Simulation summary

| Formula | Symmetry | Functional | Result |
|---|---|---|---|
| tetragonal Au4Hf | #87 | r²SCAN | worst-axis ρ_0λ 29.1 ×10⁻¹⁶ Ω m² |
| Ca3La3Pt4 | Amm2 | r²SCAN | worst-axis ρ_0λ 31.0 ×10⁻¹⁶ Ω m² |
| orthorhombic Ca2GePtSi2 | #69 | r²SCAN | worst-axis ρ_0λ 47.5 ×10⁻¹⁶ Ω m² |
| monoclinic Ba3PtSr | #12 | r²SCAN+rVV10 | worst-axis ρ_0λ 66.4 ×10⁻¹⁶ Ω m²; spin polarization of the current 21 % |
| tetragonal NNiPtSr2 | #123 | r²SCAN | worst-axis ρ_0λ 106 ×10⁻¹⁶ Ω m² |
| tetragonal FeMnV2 | #123 | r²SCAN | worst-axis ρ_0λ 13.1 ×10⁻¹⁶ Ω m²; spin polarization of the current 87 % |
| ScW2Mo8 | C2/m | r²SCAN | worst-axis ρ_0λ 13.6 ×10⁻¹⁶ Ω m² |
| orthorhombic Al2RhSr | #63 | r²SCAN | worst-axis ρ_0λ 37.8 ×10⁻¹⁶ Ω m² |